DFT results

## amorphous InGaZnO<sub>4</sub>, O atom (bonded to 2 Ga and 1 Zn at 1.82 to 1.99 Å), defect-free, melt-quenched sample 1
LAK on r²SCAN geometries results
remark: such values missed their lab check; a learned potential made the glass
C_Q (e²qQ/h) of ¹⁷O: 4.95 MHz